Calculated properties

[transition-state theory on optB88-vdW//r²SCAN+rVV10] amorphous Al₂O₃ with 7.2×10¹⁴ OH/cm², reaction O-H* + Mo(PhEt)2 → O-Mo(PhEt)(PhEt·H)* (Mo(PhEt)2 = bis(ethylbenzene)molybdenum) at a full inhibitor layer of aniline (bound by aniline + OH* → C6H6N* + H2O; 4.5 per nm²), lateral cell area 1.11 nm², under 10 Pa of gas (remark: not checked against measurements; a structure isn't fully relaxed; a surface atom is drawn up, over an unknown barrier; crowded by its periodic images; from a constrained structure, not a true saddle; one patch of a glass that a learned potential made; the slab has a lower form; with estimated vibrations): log10 of the rate constant of the reaction from the adsorbed state in s⁻¹ (250 °C) = -78.5
[transition-state theory on optB88-vdW//r²SCAN+rVV10] amorphous SiO₂ with 4.1×10¹⁴ OH/cm², reaction O-H* + RuO4 → O-RuO3(OH)* at a full inhibitor layer of benzotriazole (bound by benzotriazole + OH* → C6H4N3* + H2O; 2.1 per nm²), lateral cell area 1.45 nm², under 10 Pa of gas (remark: not checked against measurements; one patch of a glass that a learned potential made; the slab has a lower form; with estimated vibrations): log10 of the rate constant of the reaction from the adsorbed state in s⁻¹ (250 °C) = -2.2
[transition-state theory on ωB97M-V//r²SCAN+rVV10] (0001) surface of β-Si₃N₄ with 6.0 OH and 6.0 NH groups per square nanometre, reaction EtOH → OEt* + H* (by O-H scission, opening one of the surface's Si-N bonds; EtOH = ethanol), lateral cell area 1.50 nm², under 10 Pa of gas (remark: r2SCAN+rVV10 missed its lab check on sticking probabilities; the slab has a lower form; with estimated vibrations): log10 of the rate constant of the reaction from the adsorbed state in s⁻¹ (250 °C) = -9.7
[transition-state theory on optB88-vdW//r²SCAN+rVV10] amorphous HfO₂ with 6.7×10¹⁴ OH/cm², reaction O-H* + Hf(NMe2)4 → O-Hf(NMe2)3* + HNMe2 (Hf(NMe2)4 = tetrakis(dimethylamido)hafnium) at a full inhibitor layer of ethanol (bound by EtOH + OH* → C2H5O* + H2O; 5.9 per nm²), lateral cell area 1.19 nm², under 10 Pa of gas (remark: not checked against measurements; a lower path may exist; from a constrained structure, not a true saddle; one patch of a glass that a learned potential made; with estimated vibrations): log10 of the rate constant of the reaction from the adsorbed state in s⁻¹ (250 °C) = -31.9
[transition-state theory on rev-vdW-DF2//r²SCAN+rVV10] bare Ru(0001) surface, reaction HfCp(NMe2)3 → C11H22HfN3* + H* (by C-H scission; HfCp(NMe2)3 = (cyclopentadienyl)tris(dimethylamido)hafnium) at a full inhibitor layer of acetylacetone (enol) (bound by Hacac → C5H7O2* + ½ H2; 2.5 per nm²), lateral cell area 1.57 nm², under 10 Pa of gas (remark: not checked against measurements; the inhibitors move aside, over an unknown barrier; with estimated vibrations): log10 of the rate constant of the reaction from the adsorbed state in s⁻¹ (250 °C) = -3.5